We ran r2SCAN+rVV10 with HSE06 band edges on the Mg₃P₂(100)/BaO₂(001) heterointerface and found that its ΔEv (Mg₃P₂ relative to BaO₂) is 1.63 eV and its ΔEc (Mg₃P₂ relative to BaO₂) is 0.00229 eV. We ran HSE06+SOC on the Ge/Ge₀.₅₃₁₂₅Si₀.₄₆₈₇₅ heterojunction on Si(001) and found that its ΔEc (Ge0.53125Si0.46875 relative to Ge) is -0.202 eV, its ΔEv (Ge relative to Ge0.53125Si0.46875) is 0.505 eV, its theoretical Eg(Ge) is 0.455 eV and its theoretical Eg(Si₀.₄₆₈₇₅Ge₀.₅₃₁₂₅) is 0.758 eV. When LiCl(100) deposited on Pb₃O₄(100) is calculated with r2SCAN+rVV10, the ideal work of separation is 0.384 J/m^2, the shortest nearest-neighbor distance across the interface is 1.97 angstrom and the potential step due to the interface dipole is 0.134 eV. We ran r2SCAN+rVV10 on CoF₂(100) deposited on hexagonal MoTe₂(0001) and found that its ideal work of separation is 0.303 J/m^2, its shortest nearest-neighbor distance across the interface is 3.19 angstrom and its potential step due to the interface dipole is 0.300 eV. When R3m NiS(11-20) on Fdd2 PtF4(010) is calculated with r2SCAN+rVV10 with HSE06 band edges (remark: this method failed a lab check: a barrier's change between two metals on one substrate), the φBn is 0.974 eV and the φBp is 2.33 eV. When C2/m NbTe2(10-1) on F-43m InAs(110) is calculated with r2SCAN+rVV10 with HSE06 band edges (remark: this method failed a lab check: a barrier's change between two metals on one substrate), the φBn is -0.248 eV and the φBp is 0.539 eV. We ran r2SCAN+rVV10 on cubic CsPbBr₃(100) deposited on Ge(100) and found that its ideal work of separation is 0.560 J/m^2, its shortest nearest-neighbor distance across the interface is 2.56 angstrom and its potential step due to the interface dipole is -0.352 eV. When W₀.₇₅Mo₀.₂₅Se₂/ZrS₂ bilayer is calculated with r2SCAN+rVV10 with HSE06 band edges, the ΔEc (W0.75Mo0.25Se2 relative to ZrS2) is 1.34 eV.